Sn2GeSi2 (P1), neutral Si vacancy (site 3 of 4), 30-atom cell
functional: r2SCAN meta-GGA
average outward displacement of the defect's nearest neighbors: -0.323 Å
largest host-atom relaxation distance: 0.494 Å

body-centered cubic vanadium, Ni at a substitutional site, sublattice concentration 1/32
functional: BEEF-vdW
density of states within about 0.4 eV of the Fermi energy: 1.571 states/eV per atom

cinnabar-type mercury telluride, Zr at the Hg position, sublattice concentration 1/12
functional: DFT-LDA
remark: doubtful: it includes the strain energy of another functional's geometry
ΔE_sub: -1.06 eV

rutile magnesium fluoride (P4_2/mnm)
functional: DFT (PBEsol)
elastic constant C44: 51.80 GPa
ν (Hill average): 0.280
aggregate compressional wave velocity VP: 7.261 km/s
shear sound speed (polycrystalline): 4.015 km/s
ΘD (elastic): 599.1 K
experimental value: C44 55.2 GPa (single crystal, 298 K, ultrasonic pulse), Poisson's ratio 0.27, longitudinal speed of sound 7.4 km/s (rutile, polycrystal), transverse speed of sound 4.164 km/s (rutile, polycrystal, 298 K, ultrasonic pulse), Debye temperature 535 K (tetragonal, single crystal)

HfNb2B4 (hafnium niobium boride) (Immm), neutral Hf-on-Nb antisite defect, supercell of 35 atoms
functional: r2SCAN meta-GGA
density of states within about 0.4 eV of the Fermi energy: 0.158 states/eV per atom

Ga2AlP3 (gallium aluminum phosphide) (P-4m2), neutral Al-on-Ga antisite defect (site 2 of 3), supercell of 48 atoms
functional: r2SCAN meta-GGA
average outward displacement of the defect's nearest neighbors: 0.001 Å
largest host-atom relaxation distance: 0.004 Å

YCuSi (P4/nmm), Ga substituting for Si, 1 in 8
functional: PET-MAD-S 1.6 (machine-learned potential)
ΔE_sub: 0.39 eV

Y2ZrRh3 (P-3m1)
functional: PET-OMat-S (machine-learned potential)
lowest optical-branch frequency at the BZ center (negative for an imaginary mode): 79.52 cm-1

W3V2CN4 (P3m1), neutral N-site vacancy (site 4 of 4), supercell of 40 atoms
functional: DFT (PBEsol)
density of states within about 0.4 eV of the Fermi energy: 0.318 states/eV per atom

V-Ni-Ga compound VNi2Ga (I4/mmm), (100) surface plane, thickness t = 3.9 Å
functional: DFT (PBEsol)
density of states within about 0.2 eV of the Fermi energy: 0.815 states/eV per atom

A15 IrV3, Ni at the Ir position, sublattice concentration 1/8
functional: r2SCAN meta-GGA
ΔE_sub: 1.71 eV

Zr6Ni2Si5Ge (P1), middle pair
functional: HSE06 hybrid DFT
density of states within about 0.4 eV of the Fermi energy: 0.353 states/eV per atom